## Zr$_2$CN in P4/mmm, #123
GGA-PBE results
remark: doubtful: it includes the strain energy of another functional's geometry
mixing energy relative to ZrC and ZrN in the Fm$\bar{3}$m structure: -48.40 meV per atom